Formula; Symmetry; Case; Theory; Result
orthorhombic perovskite NbSrO3; -; +3.6% shear strain between [010] and [100]; revTPSS; density of states N(E) averaged over approximately EF ± 0.4 eV 0.267 states/eV per atom
GaIn3TeSe3; Pm, monoclinic; -2.25% biaxial strain in the (001) plane; PBE+D3(BJ); volume per atom 28.6 Å³ per atom